Q: What does DFT-PBEsol give for Ta2WTiSi4 (Pmm2)?
A: The enthalpy of formation is -0.3 eV atom⁻¹.

Q: What does DFT-PBE give for IrMn3N (Pm-3m, #221) (remark: doubtful)?
A: The enthalpy of formation is -0.2 eV atom⁻¹.

Q: What does DFT-PBE give for NbRh3 (Pm-3m)?
A: The enthalpy of formation is -0.5 eV atom⁻¹.

Task: estimate the DFT (LDA) result for GeHf5N8 (F-43m, #216) (remark: doubtful: it includes the strain energy of another functional's geometry).
Answer: enthalpy of formation -1.7 eV atom⁻¹

Q: What does DFT (LDA) give for GaAl2N2As (Imm2, #44)?
A: The enthalpy of formation is -0.9 eV atom⁻¹.

Task: estimate the MACE-MPA-0+D3(BJ) (machine-learned potential) result for La4N2Te3 (Pnnm, #58).
Answer: enthalpy of formation -1.6 eV atom⁻¹

Task: estimate the PBE+U result for Rb4CoNi3F12 (R-3m, #166).
Answer: enthalpy of formation -2.6 eV atom⁻¹

Q: What does MACE-MPA-0 (machine-learned potential) give for TaPdGe (P-62m, #189)?
A: The enthalpy of formation is -0.4 eV atom⁻¹.

Task: estimate the DFT (r2SCAN) result for Ta2MnFe (P4/mmm, #123) (remark: doubtful: it includes the strain energy of another functional's geometry).
Answer: enthalpy of formation -0.1 eV atom⁻¹

Q: What does DFT-PBE give for Ga3AlN3Sb (P3m1, #156)?
A: The enthalpy of formation is -0.4 eV atom⁻¹.

Q: What does DFT-PBE give for Pt3IrAl4 (R3, #146) (remark: doubtful: it includes the strain energy of another functional's geometry)?
A: The enthalpy of formation is -0.9 eV atom⁻¹.

Task: estimate the PBE+D3 result for SnCO4 (P2_1, #4).
Answer: enthalpy of formation -1.1 eV atom⁻¹